transition-state theory on optB88-vdW//r2SCAN+rVV10 run on amorphous HfO2 with 6.7 OH per nm², tetrakis(dimethylamido)hafnium adsorbed on a full inhibitor layer of phenylphosphonic acid (bound by PhPO3H2 + OH* → PC6H5O3* + H* + H2O; 3.3 per nm²), 1.19 nm² cell (remark: not checked against measurements; one patch of a glass that a learned potential made; with estimated vibrations) finished: Arrhenius desorption activation energy of the intact molecule at 250 °C = 1.18 eV, log10 k_des (k_des in s⁻¹) for desorption of the intact molecule at 150 °C = 5.0, log10 k_des (k_des in s⁻¹) for desorption of the intact molecule at 250 °C = 7.7, log10 k_des (k_des in s⁻¹) for desorption of the intact molecule at 350 °C = 9.6